{"compound": "Sc2Ba3O6", "space_group": "I4/mmm, no. 139", "method": "r2SCAN meta-GGA", "ε_∞": 3.99, "lowest zone-center optical phonon frequency [cm^-1]": 68, "wavenumber of the highest vibrational mode at the Brillouin zone center with TO–LO splitting [cm^-1]": 680, "average frequency of the IR-active modes [cm^-1]": 161}